| Crystal | Space group | Theory | Volume per atom [Å^3/atom] |
|---|---|---|---|
| MoW4Nb | Cmm2 | GGA-PBEsol | 16 |